Computed values

With GGA-PBEsol, we obtain for Pd₅Sn₇ (I4mm) (-4.5% uniaxial strain along [100], other dimensions held) a mean density of states in a window of roughly ±0.4 eV centred on E_F of 0.355 states/eV per atom, a strain energy of 23.12 meV atom⁻¹ and a uniaxial stress σ (positive in tension) of -8.399 GPa.